tetragonal RhPd₄Cu₅ (space group No. 123); r2SCAN; partial DOS of Rh 4d states at E_F per eV and Rh atom 1.48; partial DOS of Pd 4d states at E_F per eV and Pd atom 0.43; partial DOS of Cu 3d states at E_F per eV and Cu atom 0.34
triclinic Co₄B₂S₆O₂₅ (space group No. 2); r²SCAN+U; magnetic moment 0.00 μ_B/atom
rhombohedral CaPd₄ZnSn₂ (space group No. 166); r2SCAN; calculated band gap in the presence of spin-orbit coupling 0.00 eV
rhombohedral Ca₂Mg(NO₃)₆·12H₂O (space group No. 148); r²SCAN+rVV10; electron DOS mass m_de 18 m_0; CB effective density of states at 300 K 1.9e+21 per cm³; ΔE to next CB 0.00 eV; hole DOS mass m_dh 36 m_0; effective density of states at the valence band edge at 300 K 5.5e+21 per cm³; ΔE(VB1–VB2) 0.00 eV
orthorhombic K₈Bi₂Te (space group No. 71); r²SCAN+rVV10; hole effective mass along a 1.0 m_0; b-axis hole mass m_h,b 5.9 m_0; hole eff. mass (c direction) 6.7 m_0
triclinic Cu₃Co₃Te₂O₁₆ (space group No. 1); r²SCAN+U; hole mass 9° off the bc-plane normal 3.1 m_0; effective mass of holes in a direction inclined at 8° to [011̄] 10 m_0; effective mass of holes in a direction inclined at 10° to [011] 33 m_0
monoclinic K₃CeSc₂S₆ (space group No. 12); r²SCAN shifted to the HSE06 gap; refractive index along c* at a wavelength of 589 nm 2.03; refractive index n_b at 589 nm 2.16; n_a(589 nm) 2.16
monoclinic Pd₄Cu₅Au₂ (space group No. 12); r2SCAN; perceptual lightness L* 82; redness (a*) 1; b* 5; CIELAB chroma C* 5
KAgPb2I6 (space group R3); r²SCAN+rVV10; calculated spin-orbit-corrected direct band-gap energy 1.54 eV
orthorhombic Ta₆Mo₅Mn (space group No. 71); r2SCAN; magnetic moment 0.00 μ_B/atom
monoclinic Ca₆AsP₂I₃ (space group No. 12); HSE06; calculated band gap 2.29 eV
orthorhombic Rb₅Cd₂Tl₁₁ (space group No. 38); r2SCAN; stiffness matrix element C11 34.7 GPa; stiffness matrix element C12 6.2 GPa; stiffness matrix element C13 8.7 GPa; stiffness matrix element C22 26.3 GPa; stiffness matrix element C23 9.0 GPa; stiffness matrix element C33 21.0 GPa
tetragonal Ti₄CrSi₃ (space group No. 140); r2SCAN; average partial charge on titanium by Bader partitioning 1.16 e; average partial charge on chromium by Bader partitioning 0.29 e; average partial charge on silicon by Bader partitioning -1.64 e
orthorhombic HgZnS₂ (space group No. 62); r²SCAN+rVV10; hole DOS mass m_dh 1.1 m_0; effective density of states at the valence band edge at 300 K 2.7e+19 per cm³; ΔE(VB1–VB2) 0.00 eV
orthorhombic La₆Zn₅Ge (space group No. 65); r2SCAN; reflectivity at 450 nm 55 %; reflectivity at 550 nm 60 %; reflectivity at 633 nm 61 %; reflectivity at 650 nm 61 %
rhombohedral Y₂Mg₁₅Zn₂ (space group No. 166); r2SCAN; imaginary part of the interband dielectric function at 0.5 eV 131; imaginary part of the interband dielectric function at 0.75 eV 74; imaginary part of the interband dielectric function at 1 eV 57; imaginary part of the interband dielectric function at 1.25 eV 47; imaginary part of the interband dielectric function at 1.5 eV 43; imaginary part of the interband dielectric function at 2 eV 25